We ran r2SCAN+rVV10 on the band of the Si-O stretch of OH bonded to Si (mixed with the bend of OH bonded to Si; motion of the slab's own bonds; the higher in wavenumber of 2 such; one mode per cell) at the reacting site before the step O-H* + SiMe3(NMe2) → O-SiMe2(NMe2)* + CH4 on amorphous SiO2 with 4.1 OH per nm² (1.5 nm² cell) (remark: not checked against measurements; one small patch, and a learned potential made the glass) and found that its infrared intensity (per cell, field normal to the surface) is 1.9 km/mol.